DFT results

tetragonal NbGa$_{3}$(001)/cubic Rh(100) stack, fit 2 by r2SCAN+rVV10 -> W$_{sep}$ 4.51 J/m2, d$_{min}$ (film–substrate) 2.39 Å, Φ(NbGa$_{3}$) − Φ(Rh) -0.503 eV
Ga$_{0.5}$In$_{0.5}$P/In$_{0.625}$Al$_{0.125}$Ga$_{0.25}$As$_{0.125}$P$_{0.875}$ grown on GaAs(001) by HSE06 + spin-orbit coupling -> conduction-band edge of In0.625Al0.125Ga0.25As0.125P0.875 above that of Ga0.5In0.5P -0.106 eV, valence-band edge of Ga0.5In0.5P above that of In0.625Al0.125Ga0.25As0.125P0.875 -0.0861 eV, calculated E$_{g}$(Ga0.5In0.5P) 1.94 eV, calculated E$_{g}$(In$_{0.625}$Al$_{0.125}$Ga$_{0.25}$As$_{0.125}$P$_{0.875}$) 1.75 eV
Fm-3m HfN(100) on Imm2 Cu2SnTe3(010) by r2SCAN+rVV10 -> W$_{sep}$ 1.22 J/m2, d$_{min}$ (film–substrate) 2.81 Å, Φ(HfN) − Φ(Cu$_{2}$SnTe$_{3}$) -2.30 eV
Fm-3m Co2FeAl(110) on P-6m2 TaN(10-11), fit 4 by r2SCAN+rVV10 -> W$_{sep}$ 4.57 J/m2, d$_{min}$ (film–substrate) 2.43 Å, Φ(Co$_{2}$FeAl) − Φ(TaN) 0.575 eV
cubic BeS(110)/cubic C(100) stack, fit 2 by r2SCAN+rVV10 -> W$_{sep}$ 1.33 J/m2, d$_{min}$ (film–substrate) 1.80 Å, interface dipole barrier -0.712 eV
film of orthorhombic SrRuO$_{3}$(100) on tetragonal SnO$_{2}$(100) by r2SCAN+rVV10 with HSE06 band edges (remark: this method failed a lab check: a barrier's change between two metals on one substrate) -> φ$_{Bn}$ 0.00172 eV, φ$_{Bp}$ 2.85 eV
film of orthorhombic MoP$_{2}$(111) on orthorhombic Sb$_{2}$S$_{3}$(100) by r2SCAN+rVV10 with HSE06 band edges (remark: this method failed a lab check: a barrier's change between two metals on one substrate) -> φ$_{Bn}$ 0.516 eV, φ$_{Bp}$ 1.27 eV
bilayer with MgI$_{2}$ on top of WSeS by HSE06 with r2SCAN's spin-orbit shift -> calculated E$_{g}$(WSeS) 1.90 eV, calculated E$_{g}$(MgI$_{2}$) 4.25 eV
Im-3m Na(110) on R-3m RbDyO2(0001) by r2SCAN+rVV10 (remark: this method failed a lab check: work of separation) -> W$_{sep}$ 0.117 J/m2
tetragonal Sn(100)/cubic ScAl$_{3}$(110) stack, fit 4 by r2SCAN+rVV10 -> W$_{sep}$ 1.87 J/m2, d$_{min}$ (film–substrate) 2.87 Å, Φ(Sn) − Φ(ScAl$_{3}$) 0.702 eV
SiC(110) (F$\bar{4}$3m) with a cubic Dy$_{2}$O$_{3}$(110) overlayer by r2SCAN+rVV10 with HSE06 band edges (remark: 4f levels left out) -> valence-band edge of Dy$_{2}$O$_{3}$ above that of SiC -1.92 eV, conduction-band edge of Dy$_{2}$O$_{3}$ above that of SiC 1.35 eV
cubic RbAu(100)/cubic BaSnO$_{3}$(100) stack, fit 2 by r2SCAN+rVV10 -> W$_{sep}$ 1.07 J/m2, d$_{min}$ (film–substrate) 2.72 Å, interface dipole barrier -3.70 eV